W<sub>3</sub>Ag intermetallic in No. 71, (010) face, 8.8 Å thin film
functional: PBEsol
surface formation energy: 2.72 J/m^2